Computed values

r2SCAN gives LaHg2 [P6/mmm, hexagonal] (remark: the magnetic order is undecided) a net magnetic moment of 0.00 μB per atom. r²SCAN+rVV10 gives Zn3O(SO4)2 [P21/m] a net magnetic moment of 0.00 μB per atom. r²SCAN+rVV10 predicts that Hg2Ge2Sb3P [C2, monoclinic] has a net magnetic moment of 0.00 μB per atom. r²SCAN+rVV10 gives Zr4AsTe5 [C2/m, monoclinic] a net magnetic moment of 0.00 μB per atom. r2SCAN predicts that Hf2WSi2 [P4/mbm, tetragonal] has a net magnetic moment of 0.00 μB per atom. r2SCAN predicts that BaGa2As2O7 [Pnma] has a net magnetic moment of 0.00 μB per atom. r²SCAN+rVV10 gives germanium disulfide [Ibam, orthorhombic] a net magnetic moment of 0.00 μB per atom. HSEsol predicts that Mg2Zn2TeSe3 [C2, monoclinic] has a net magnetic moment of 0.00 μB per atom. r2SCAN gives VFeCo4Ga2 [R-3m, rhombohedral] (remark: the magnetic order is undecided) a net magnetic moment of 0.00 μB per atom. r2SCAN predicts that HfMn6GaSn5 [P-6m2, hexagonal] has a net magnetic moment of 0.00 μB per atom. r²SCAN+rVV10 gives double perovskite Cs2NaBiBr6 a net magnetic moment of 0.00 μB per atom. r²SCAN+rVV10 predicts that KSbP2S6 [P21, monoclinic] has a net magnetic moment of 0.00 μB per atom. r2SCAN predicts that FeRh4Si2 [R-3m] (remark: the magnetic order is undecided) has a net magnetic moment of 0.60 μB per atom. PBEsol predicts that CrB-type HfAl has a net magnetic moment of 0.00 μB per atom. r²SCAN+rVV10 predicts that HgZn3Te4 [I-42m, tetragonal] has a net magnetic moment of 0.00 μB per atom. r2SCAN predicts that CuSn4S8 [F-43m] has a net magnetic moment of 0.00 μB per atom. r2SCAN gives SrAgGe2 [Cmcm, orthorhombic] a net magnetic moment of 0.00 μB per atom. r2SCAN gives Y3Pt [Pnma] a net magnetic moment of 0.14 μB per atom. r2SCAN gives YMgAg [P-62m] a net magnetic moment of 0.00 μB per atom. r2SCAN gives Ag2CdSiSe4 [I-42m] a net magnetic moment of 0.00 μB per atom. In experiments on FeRh (Pm-3m), the saturation moment per atom is 1.85 μB (CsCl-type, polycrystal, 52.0 at.% Rh; high-temperature ferromagnetic phase, extrapolated to 0 K, magnetization). r2SCAN gives B2 iron rhodium a net magnetic moment of 2.20 μB per atom. r²SCAN+rVV10 predicts that La3SCl3 [Pm-3m] has a net magnetic moment of 0.00 μB per atom. r2SCAN gives CaGd2Te4 [C2/m, monoclinic] a net magnetic moment of 0.00 μB per atom. r2SCAN predicts that MnRhSi [Pnma, orthorhombic] has a net magnetic moment of 1.28 μB per atom. rev-vdW-DF2 predicts that Zr2SiAsPo2 [P-4m2, tetragonal] has a net magnetic moment of 0.00 μB per atom. r2SCAN predicts that Nb2Cu [Fmmm, orthorhombic] has a net magnetic moment of 0.00 μB per atom. r²SCAN+rVV10 predicts that LuBiTe3 [R3m, rhombohedral] has a net magnetic moment of 0.00 μB per atom. r2SCAN predicts that rammelsbergite (nickel diarsenide) has a net magnetic moment of 0.00 μB per atom. r2SCAN predicts that hcp zinc has a net magnetic moment of 0.00 μB per atom. HSE06 predicts that Mg2ZnS3 [Cmc21] has a net magnetic moment of 0.00 μB per atom. r2SCAN gives Cu3In2GaSe6 [C2, monoclinic] a net magnetic moment of 0.00 μB per atom. r²SCAN+rVV10 predicts that RbAg3Te2 [C2/m] has a net magnetic moment of 0.00 μB per atom.